{"compound": "Th3RhIr2Sn3", "space_group": "P-62m", "system": "(11-21)-oriented surface", "method": "RPBE", "E_ads(H) from RPBE [eV]": -0.47}